Computed values

When LaSrSbS [No. 160] is calculated with HISS+SOC, the calculated band gap is 0.56 eV.

We ran TASK on CsKCa2Sb2 [P4mm] and found that its electron band mass is 0.82 m₀.

We ran DFT (r2SCAN) on SnCdAg2S4 [No. 6] and found that its average distance from S to its 4 nearest neighbors is 2.531 angstrom.

When Al3P2As [No. 156] (-0.75% uniaxial strain along [1-100]) is calculated with DFT (r2SCAN), the frequency of the lowest Γ-point optical mode (negative values denote imaginary frequencies) is 83.46 cm-1, the directionally averaged lattice thermal conductivity κL at 300 K is 58.95 W/m·K, the κph(300 K) perpendicular to the c axis is 67.80 W/m·K, the lattice thermal conductivity κL along c at 300 K is 41.25 W/m·K and the direction-averaged lattice contribution to the thermal conductivity at 300 K with every element isotopically pure is 58.95 W/m·K.

When RhRuP [No. 216] is calculated with AM05, the electronic DOS in a window of about ±0.2 eV centered on the Fermi energy is 0.988 states/eV per atom and the average vF is 4.640 10⁵ m/s.

We ran PET-OMat-S (machine-learned potential) on ordered Mg0.5Hg0.25Zn0.25Te [No. 25] and found that its average volume per atom is 33.8 Å3/atom.

We ran rev-vdW-DF2 on NbRu2In [Fm-3m] (on the lattice of HfRu2In) and found that its electronic DOS in a window of about ±0.2 eV centered on the Fermi energy is 0.129 states/eV per atom.

We ran DFT (PBEsol) on AgCoBa2C [No. 123] (at 1.5 GPa) and found that its electronic DOS in a window of about ±0.2 eV centered on the Fermi energy is 0.575 states/eV per atom.

We ran SevenNet-0 (machine-learned potential) on Zr6Cr3CuIr2 [Cmmm] and found that its Voigt–Reuss–Hill shear modulus is 44.12 GPa, its aggregate Young's modulus Y (VRH) is 122.5 GPa, its Poisson's ratio (Voigt–Reuss–Hill average) is 0.388, its polycrystalline longitudinal sound velocity is 5.144 km s⁻¹, its transverse acoustic velocity vT in polycrystalline form is 2.199 km s⁻¹ and its θD from elastic constants is 285.2 K.

We ran hybrid DFT (HSE06) on GaPt2Hf [No. 194] (remark: without LO-TO splitting) and found that its highest-frequency Γ mode without LO–TO splitting is 226 cm-1.

We ran MACE-MPA-0+D3(BJ) (machine-learned potential) on Ba3SiO [No. 74] (at 1.5 GPa) and found that its average volume per atom is 29.3 Å3/atom.

When WHfS2Te2 [No. 156] is calculated with TM, the electronic DOS in a window of about ±0.2 eV centered on the Fermi energy is 0.382 states/eV per atom.

When Al2La6O [No. 225] (+1.5% uniaxial strain along [110]) is calculated with MACE-MPA-0 (machine-learned potential) (remark: without LO-TO splitting), the highest-frequency Γ mode without LO–TO splitting is 243 cm-1.

When Pt3TeSe5 [No. 156] is calculated with DFT (LDA) (remark: doubtful: it includes the strain energy of another functional's geometry), the formation energy per atom is -0.38 eV atom⁻¹.

We ran HSEsol on Cu2SiSe3 [No. 44] (at 2 GPa) and found that its average volume per atom is 19.8 Å3/atom.

When NiIrYP2 [No. 119] is calculated with DFT (PBEsol), the electronic DOS in a window of about ±0.2 eV centered on the Fermi energy is 0.632 states/eV per atom, the Voigt–Reuss–Hill shear modulus is 48.14 GPa, the aggregate Young's modulus Y (VRH) is 132.1 GPa, the elastic stiffness constant C11 is 257.4 GPa, the elastic stiffness constant C12 is 91.48 GPa and the elastic stiffness constant C13 is 147.1 GPa.

When Ti2MgC [No. 160] is calculated with DFT (PBEsol), the direction-averaged ρλ is 15.19 10⁻¹⁶ Ω m², the basal-plane ρλ is 12.97 10⁻¹⁶ Ω m², the c-axis resistivity–mean free path product is 23.06 10⁻¹⁶ Ω m² and the Poisson's ratio (Voigt–Reuss–Hill average) is 0.343.

When TaV2C [P63/mmc] is calculated with WC, the electronic DOS in a window of about ±0.2 eV centered on the Fermi energy is 1.033 states/eV per atom.

We ran hybrid DFT (HSE06) on InCdPS [No. 160] (-1.2% uniaxial strain along [0001]) and found that its calculated minimum direct band gap is 1.619 eV.

When CaSb2TiO6 [No. 146] is calculated with MS1, the average volume per atom is 15.5 Å3/atom.

We ran PET-OMat-S (machine-learned potential) on SnAgLu2 [No. 225] and found that its formation energy per atom is -0.45 eV atom⁻¹.

We ran DFT (r2SCAN) on La2Lu2S4TeSe [C2] and found that its average volume per atom is 30.8 Å3/atom.

When ordered AlP0.2As0.2Sb0.6 [No. 44] (at 3 GPa) is calculated with hybrid DFT (HSE06), the calculated minimum direct band gap is 1.496 eV.

We ran hybrid DFT (HSE06) on PdBe5 [No. 216] and found that its formation energy per atom is -0.36 eV atom⁻¹.